Simulation summary

We ran r2SCAN on L21 Co₂MnAl and found that its mean αL (1000 K) is 13.2 10⁻⁶/K and its mean αL (1300 K) is 13.8 10⁻⁶/K.
When cubic BaPtSi in P2₁3 is calculated with r2SCAN, the mean αL (1000 K) is 9.3 10⁻⁶/K and the mean αL (1300 K) is 9.3 10⁻⁶/K.
We ran r2SCAN+rVV10 on cubic La₃Se₄ in I4̄3d and found that its mean αL (1000 K) is 16.1 10⁻⁶/K.
When half-Heusler TaRuSb is calculated with r2SCAN, the mean αL (100 K) is 3.7 10⁻⁶/K, the mean αL (200 K) is 5.3 10⁻⁶/K, the mean αL (300 K) is 5.7 10⁻⁶/K, the mean αL (400 K) is 5.9 10⁻⁶/K, the mean αL (500 K) is 6.0 10⁻⁶/K and the mean αL (700 K) is 6.0 10⁻⁶/K.